Calculated properties

1. ZnBi₂ [#139]: LAK density of states within about 0.4 eV of the Fermi level 0.430 states/eV per atom
2. ordered Zr₀.₅Ti₀.₅ [#187], 1 + 1 superlattice: DFT-PBE density of states within about 0.4 eV of the Fermi level 1.213 states/eV per atom
3. HfTiSe2Te2 [P3m1]: r²SCAN+D3(BJ) (remark: doubtful) density of states within about 0.4 eV of the Fermi level 0.242 states/eV per atom
4. BiBa₄Sb [#107], 1 + 1 superlattice: DFT-PBEsol density of states within about 0.4 eV of the Fermi level 0.730 states/eV per atom